DFT results

Task: estimate the hybrid DFT (HSE06) result for La on Ca's site in CaF2 (space group Fm-3m) (remark: this charge state isn't settled).
Answer: nearest-neighbour distance dNN of La (neighbour: F), charge 0 2.41 Å, Δr(La) from the lattice site, q = 0 0.16 Å, nearest-neighbour distance dNN of La (neighbour: F), charge -1 2.39 Å, Δr(La) from the lattice site, q = -1 0.20 Å, nearest-neighbour distance dNN of La (neighbour: F), charge -2 2.39 Å and Δr(La) from the lattice site, q = -2 0.25 Å

Q: What does LAK on r2SCAN geometries give for F-43m 3C-SiC with Ge impurities filling 6.25% of the Si sites (N_Ge = 3.0×10²¹ cm⁻³) (periodic charge-neutral doping, pristine r2SCAN lattice constants, SOC not included) (remark: not checked against measurements)?
A: The zone-folding-corrected conduction-band group velocity relative to the undoped band's, at the Fermi level that one electron per dopant would give is 0.99, the unfolded conduction band (CB) weight at the Fermi level for an electron density equal to the dopant density is 99 %, the Ge character of the conduction band at the Fermi level corresponding to one electron per dopant is 5.4 % and the replaced-atom character of the undoped conduction band at the energy corresponding to a filling of one electron per dopant is 4.8 %.